Calculated properties

Q: What does r2SCAN+rVV10 on rev-vdW-DF2 geometries give for an ordered monolayer of the thiol C10H5F17S (R-SH → RS* + ½ H2, R = 1H,1H,2H,2H-perfluorodecyl) on bare Ni(111) substrate (2.75 molecules/nm², 1 per cell) (remark: not checked against measurements; uncertain by about 0.2 μB)?
A: The change in slab spin moment due to the molecular overlayer (ferromagnetic state) is -0.3 μB per molecule.

Task: estimate the harmonic transition-state theory on RPBE//rev-vdW-DF2 result for the elementary step CH₃CH₂CH₂CH₃* → CH₃CH₂CH₂CH₂* + H* on the Si-terminated (210) surface of TiSi (cell with b < c < a) (remark: the reactant is unbound in this method, so this means little).
Answer: log₁₀ of the forward rate constant k_f (s⁻¹) at 200 °C -0.9, log₁₀ of the forward rate constant k_f (s⁻¹) at 300 °C 1.4 and log₁₀ of the forward rate constant k_f (s⁻¹) at 400 °C 3.0

Q: What does RPBE on r2SCAN geometries give for Y substituted at the Ni position in non-crystalline Ni₅₀Zr₅₀ (sample mean, one value per site) (remark: not checked against measurements; a learned potential made the glass; only 2 sites gave a value)?
A: The E_sub (vs. bulk Y and bulk Ni) is 2.31 eV.

Q: What does DFT-PBEsol give for Cr-doped orthorhombic Pbcn HfO₂ with 12.5% of cation sites doped and charge-compensating O vacancies on 3.12% of O sites (cell and ions relaxed to zero stress, single Hf₂₈Cr₄O₆₂ SQS cell) (remark: not checked against measurements)?
A: The energy relative to the polar orthorhombic Pca2_1 phase is 38.4 meV per formula unit.

Q: What does r2SCAN+rVV10 give for the reaction Bi(CH3)3(g) → Bi(CH3)2* + CH3* (dissociative adsorption; Bi(CH3)2 goes to the P atom and CH3 to the Ga atom) at two bonded surface atoms (bare Ga and bare P) on clean (110)-oriented GaP surface (A_cell = 1.25 nm²)?
A: The μ_z(TS) − μ_z(initial surface) per cell with z pointing out of the surface is 0.70 e Å and the outward dipole moment change of the cell, from the pre-step surface to the adsorbed products is 0.43 e Å.

Q: What does DD-PBE0 on HSE06 geometries give for Hg on Si's site in zinc-blende SiGe [F-43m] (an ordered alloy, charge +1, spin 3/2, about Td symmetry) (remark: the ground state is unsure; probably depends on the cell's size; sensitive to the k-mesh)?
A: The integrated spin density summed over all Ge sites is 1.73 electrons, the integrated spin density summed over all Hg sites is 0.29 electrons and the integrated spin density summed over all Si sites is 0.99 electrons.

Q: What does PW6B95-D3(BJ)//ωB97X-D3(BJ) give for the gas-phase reaction Ru(EtCp)(dmpd) + Si(NH2)4 → Ru(EtCp)(NH2) + Si(NH2)3(CH(C(CH2)(CH3))2) (second reactant: a molecular model of an amino group; surface modeled: silicon nitride; dmpd: 2,4-dimethylpentadienyl) (remark: not checked against measurements)?
A: The enthalpy change from reactants to products at 298 K is 292.3 kJ/mol.

Q: What does PW6B95-D3(BJ)//ωB97X-D3(BJ) give for the gas-phase reaction WOClI₃ + HI → WOI₄ + HCl (remark: the same calculation in ωB97M-V missed its lab check on transition metals' reaction enthalpies)?
A: The enthalpy change from reactants to products at 298 K is 2.2 kJ/mol.

Task: estimate the r2SCAN on HSE06 geometries result for the W_Hf–Hᵢ pair in monoclinic hafnium dioxide [#14] (charge -1, spin 1, about C1 symmetry, nucleus: O with 3 Hf at 2.07 to 2.16 Å and 1 W at 2.67 Å, 2.67 Å from the atom with the most spin) (remark: in a test radical the isotropic part was over 25% off the all-electron value).
Answer: ¹⁷O hyperfine coupling (A_xx + A_yy + A_zz)/3 -22.0 MHz and anisotropic ¹⁷O hyperfine coupling constant b (A∥ = a + 2b) -3.21 MHz

Task: estimate the DFT (r2SCAN) result for an O atom (bonded to 2 Ga and 1 Zn; 3.46 Å from the defect) at an O vacancy (charge +2; the missing O was bonded to 3 Ga; nearest metals Ga at 2.3 Å, Ga at 2.4 Å, Ga at 2.7 Å, Zn at 2.9 Å and Ga at 3.1 Å) in amorphous oxide of Ga and Zn in the atomic ratio 2:1 (remark: not checked against measurements; a learned potential made the glass; includes a lasting rearrangement of the glass; without the cell's charged background, about 0.2 eV higher per unit of positive charge; with the core hole its sign may differ).
Answer: O 1s binding energy shift without final-state effects, relative to the O average in the defect-free film 0.48 eV and initial-state O 1s core-level binding energy shift relative to the same atom in the defect-free structure 0.45 eV

Q: What does transition-state theory on HSE06-D3(BJ)//r2SCAN+rVV10 give for the etch step (*O)3Si(OH) + HCl(g) → (*O)3SiCl + H2O(g) (HCl replacing OH) on amorphous SiO2 with 2.1 OSiMe3 and 2.1 OH per nm² (at the Si that starts bonded to O at 1.60, O at 1.61, O at 1.62 and O at 1.65 Å, whose 1.62 Å bond breaks, 1.45 nm² cell) (remark: r2SCAN+rVV10 missed its lab check on barriers; one patch of a glass that a learned potential made; one site of one small amorphous model)?
A: The log₁₀ of the barrier-crossing rate (s⁻¹ per free site) from the gas phase at 25 °C and 1 Torr is -17.1, the log₁₀ of the barrier-crossing rate (s⁻¹ per free site) from the gas phase at 250 °C and 1 Torr is -8.8, the log₁₀ of the barrier-crossing rate (s⁻¹ per free site) from the gas phase at 600 °C and 1 Torr is -4.3, the log₁₀[k(25 °C)/s⁻¹] for reaction from the adsorbed complex is -11.7, the log₁₀[k(250 °C)/s⁻¹] for reaction from the adsorbed complex is -1.5 and the log₁₀[k(600 °C)/s⁻¹] for reaction from the adsorbed complex is 3.9.

Q: What does binary-encounter-Bethe (BEB) theory on G0W0 levels//ωB97X-D3(BJ) give for gaseous SiH3(iBu) (name: isobutylsilane) (remark: not checked against measurements)?
A: The σ_ion (total, electron impact, 100 eV) is 15.6 Å², the σ_ion (total, electron impact, 200 eV) is 12.0 Å², the σ_ion (total, electron impact, 500 eV) is 6.88 Å² and the σ_ion (total, electron impact, 1000 eV) is 4.13 Å².

Task: estimate the HSE06-D3(BJ)//r2SCAN+rVV10 result for the reaction O-H* + (O)2MoCl3* → (O)3MoCl2* + HCl (later ligand exchange; following O-H* + MoCl5 → O-MoCl4* + HCl and then O-H* + O-MoCl4* → (O)2MoCl3* + HCl; the grafted Mo is bonded to two O and one OH of the surface) on hydroxyl-terminated α-Al₂O₃(0001), 15.3 bridging OH per nm² (in-plane supercell area 1.37 nm²) (remark: not checked against measurements).
Answer: E_rxn to fully separated products 1.03 eV, ΔE_rxn (separated products, best site found) 0.97 eV, E_rxn, adsorbed final state, no desorption 0.50 eV and desorption energy of the gas-phase product 0.53 eV

Task: estimate the transition-state theory with Eckart tunneling on PBE0-D3(BJ)//ωB97X-D3(BJ) result for the gas-phase reaction Si(OCH₃)₄ + CH₃CH₂OH → Si(OCH₂CH₃)(OCH₃)₃ + CH₃OH (remark: the same calculation in ωB97M-V missed its lab check on rates).
Answer: log10(k_∞/cm³ molecule⁻¹ s⁻¹) at 100 °C -27.5, log10(k_∞/cm³ molecule⁻¹ s⁻¹) at 200 °C -25.0, log10(k_∞/cm³ molecule⁻¹ s⁻¹) at 300 °C -23.3 and log10(k_∞/cm³ molecule⁻¹ s⁻¹) at 400 °C -22.1

Q: What does r2SCAN+rVV10 give for a shorted FeCAP made of (001)-oriented Pca21 ZrO₂ and (111)-oriented, titanium-terminated TiN electrodes (8 cation planes thick, rock-salt TiN strained to fit the film, abrupt single-domain model, polarization counted from cubic fluorite, with 1/2 O added for each outermost cation at its top interface, polarized away from the top interface, planes counted from the interface that the polarization points away from) (remark: not checked against measurements)?
A: The average Bader charge of the cations in cation plane 1 is 2.50 e, the average Bader charge of the cations in cation plane 2 is 2.68 e, the average Bader charge of the cations in cation plane 3 is 2.68 e, the average Bader charge of the cations in cation plane 4 is 2.68 e, the average Bader charge of the cations in cation plane 5 is 2.68 e and the average Bader charge of the cations in cation plane 6 is 2.66 e.

Task: estimate the r2SCAN with semicore states result for an O atom (bonded to 2 In and 2 Ga at 1.94 to 2.34 Å) in amorphous In-Ga oxide (In:Ga = 3:1) (defect-free, quenched sample 7) (remark: such values missed their lab check; a learned potential made the glass).
Answer: ¹⁷O C_Q 2.22 MHz